[transition-state theory on r²SCAN+rVV10] TiN(100) (clean surface), dicarbonyl(methylcyclopentadienyl)(nitrosyl)molybdenum adsorbed on a full inhibitor layer of acetylacetone (enol) (bound by Hacac → C5H7O2* + ½ H2; 3.4 per nm²), 1.78 nm² cell, gas at 10 Pa (remark: not checked against measurements; its electronic state is in doubt; with estimated vibrations): log10 θ_mol,eq (fractional, non-reactive) at 250 °C = -9.6
[transition-state theory on HSE06-D3(BJ)//r²SCAN+rVV10] dried amorphous SiO2, with strained, exposed Si and 1.4 free OH per nm², MoCl5 adsorbed on a full inhibitor layer of aniline (bound by aniline → C6H6N* + H*; 1.4 per nm²), 1.45 nm² cell, gas at 10 Pa (remark: not checked against measurements; one patch of a glass that a learned potential made; the slab has a lower form; with estimated vibrations): log10 θ_mol,eq (fractional, non-reactive) at 400 °C = -6.2
[transition-state theory on rev-vdW-DF2//r²SCAN+rVV10] bare ruthenium(0001), bis(ethylcyclopentadienyl)ruthenium adsorbed on a full inhibitor layer of benzotriazole (bound by benzotriazole → C6H5N3*; 1.9 per nm²), less one molecule per cell,, 1.57 nm² cell, gas at 10 Pa (remark: not checked against measurements; with estimated vibrations): log10 θ_mol,eq (fractional, non-reactive) at 250 °C = -1.7
[transition-state theory on HSE06-D3(BJ)//r²SCAN+rVV10] amorphous HfO2 with 6.7×10¹⁴ OH/cm², ethanol adsorbed, 1.19 nm² cell, gas at 10 Pa (remark: not checked against measurements; one patch of a glass that a learned potential made): log10 θ_mol,eq (fractional, non-reactive) at 250 °C = -2.8
[transition-state theory on ωB97M-V//r²SCAN+rVV10] a-Si3N4 with an areal density of 4.3 per nm² for NH2 and 4.3 per nm² for NH, (cyclopentadienyl)tris(dimethylamido)hafnium adsorbed on a full inhibitor layer of butyltrihydroxysilane (bound by Si(nBu)(OH)3 + NH2* → SiC4H11O3* + NH3; 3.4 per nm²), less one molecule per cell,, 1.16 nm² cell, gas at 10 Pa (remark: not checked against measurements; one patch of a glass that a learned potential made; the reference layer relaxed to a lower form; the slab has a lower form; with estimated vibrations): log10 θ_mol,eq (fractional, non-reactive) at 250 °C = -4.3
[transition-state theory on r²SCAN+rVV10] bare Cu(111), (cyclopentadienyl)tris(dimethylamido)hafnium adsorbed on a full inhibitor layer of trichloro(propyl)silane (bound by Si(nPr)Cl3 → SiC3H7Cl2* + Cl*; 2.0 per nm²), less one molecule per cell,, 1.48 nm² cell, gas at 10 Pa (remark: not checked against measurements; the inhibitors move aside, over an unknown barrier; with estimated vibrations): log10 θ_mol,eq (fractional, non-reactive) at 250 °C = -1.5
[transition-state theory on HSE06-D3(BJ)//r²SCAN+rVV10] amorphous Al2O3 with 7.2 OH per nm², Mo(CO)6 adsorbed on a full inhibitor layer of butyl(dimethylamino)dimethylsilane (bound by SiMe2(nBu)(NMe2) + H* → SiC6H15* + C2H7N; 2.7 per nm²), less one molecule per cell,, 1.11 nm² cell, gas at 10 Pa (remark: not checked against measurements; one patch of a glass that a learned potential made; the reference layer relaxed to a lower form; the slab has a lower form; with estimated vibrations): log10 θ_mol,eq (fractional, non-reactive) at 250 °C = -8.1
[transition-state theory on rev-vdW-DF2//r²SCAN+rVV10] wurtzite CoO(0001) with 5.7 bridging OH per nm² (a model of cobalt's native oxide), tricarbonyl(trimethylenemethane)ruthenium adsorbed, 1.40 nm² cell, gas at 10 Pa (remark: not checked against measurements; this method nearly closes the oxide's gap): log10 θ_mol,eq (fractional, non-reactive) at 250 °C = -9.7
[transition-state theory on optB88-vdW//r²SCAN+rVV10] Si(100)-(2×1) with two Cl per dimer, one on each dimer atom, SiH4 adsorbed, 1.18 nm² cell, gas at 10 Pa (remark: not checked against measurements): log10 θ_mol,eq (fractional, non-reactive) at 250 °C = -7.6
[transition-state theory on rev-vdW-DF2//r²SCAN+rVV10] bare tungsten(110), (cyclopentadienyl)tris(dimethylamido)hafnium adsorbed on a full inhibitor layer of trimethoxy(propyl)silane (bound by Si(nPr)(OMe)3 → SiC5H13O2* + CH2O* + ½ H2; 2.0 per nm²), 1.48 nm² cell, gas at 10 Pa (remark: not checked against measurements; with estimated vibrations): log10 θ_mol,eq (fractional, non-reactive) at 250 °C = -8.3
[transition-state theory on rev-vdW-DF2//r²SCAN+rVV10] a-Si2N2O with mixed termination (1.7 NH2 + 3.4 OH + 3.4 NH per nm²), aniline adsorbed, 1.18 nm² cell, gas at 10 Pa (remark: not checked against measurements; one patch of a glass that a learned potential made; the slab has a lower form): log10 θ_mol,eq (fractional, non-reactive) at 250 °C = -6.7
[transition-state theory on rev-vdW-DF2//r²SCAN+rVV10] bare molybdenum(110), Mo(CO)6 adsorbed on a full inhibitor layer of trimethoxy(phenyl)silane (bound by SiPh(OMe)3 → SiC9H13O3* + ½ H2; 1.3 per nm²), 1.54 nm² cell, gas at 10 Pa (remark: not checked against measurements; with estimated vibrations): log10 θ_mol,eq (fractional, non-reactive) at 250 °C = -9.6
[transition-state theory on rev-vdW-DF2//r²SCAN+rVV10] hydroxylated rutile SnO2(110), with 4.7 terminal OH and 4.7 bridging OH per nm², butanethiol adsorbed, 1.29 nm² cell, gas at 10 Pa (remark: not checked against measurements; sensitive to the slab's thickness): log10 θ_mol,eq (fractional, non-reactive) at 250 °C = -8.0
[transition-state theory on r²SCAN+rVV10] bare platinum(111), acetic acid adsorbed, 1.07 nm² cell, gas at 10 Pa (remark: its electronic state is in doubt): log10 θ_mol,eq (fractional, non-reactive) at 250 °C = -4.3